Computed values

L12 Fe₃Ge by GGA-PBEsol -> magnetization M 1.56 μ_B/atom [measured: saturation moment per atom = 1.65 μB (cubic L1_2 (ε1), 0 K)]
CrK₂O₃ (#64) by PBE+U -> magnetization M 0.00 μ_B/atom
CuCo3 (P-6m2), +2.25% shear strain between [1-100] and [0001] by GGA-PBEsol -> magnetization M 1.21 μ_B/atom
CoMnS₂ (#166), uniaxially strained by -2% along [0001] by DFT-LDA -> magnetization M 1.09 μ_B/atom